A (11-20) slab of AuGaTe2 (gold gallium telluride) in P3m1, No. 156 (4.4 Å film) was studied in DFT-LDA, where its average distance from each atom to its closest neighbor equals 2.568 angstrom, its z_max − z_min of the slab's atomic positions equals 3.429 angstrom and its shortest interatomic distance equals 2.556 angstrom.
A (010)-cut slab of iron ditelluride (about 9 Å thick, with S for the outermost Te) was studied in DFT (PBEsol), where its average distance from each atom to its closest neighbor equals 2.354 angstrom, its out-of-plane distance between the outermost atoms equals 7.293 angstrom and its first-neighbor distance from a substitutional site to the film's host atoms equals 2.173 angstrom.
Within DFT (PBE), a (10-10) slab of alpha-disodium disulfide (17.7 Å film) is found to have an average distance from each atom to its closest neighbor of 2.492 angstrom, a z_max − z_min of the slab's atomic positions of 15.51 angstrom and a shortest interatomic distance of 2.144 angstrom.
Within DFT (PBEsol), a (010) slab of ZrTiSi2 (zirconium titanium silicide) in P21/m, No. 11 (7.4 Å film) is found to have an average distance from each atom to its closest neighbor of 2.495 angstrom, a z_max − z_min of the slab's atomic positions of 5.713 angstrom and a shortest interatomic distance of 2.373 angstrom.